Calculations on WFe$_{2}$O$_{6}$ (space group R3m, No. 160) with DFT-r2SCAN yield a B$_{0}$ of 98 GPa.